We ran r2SCAN+rVV10 on Y4CTe2 (C2/m) and found that its C-site field-gradient asymmetry parameter is 0.92 and its Te-site field-gradient asymmetry parameter is 0.33.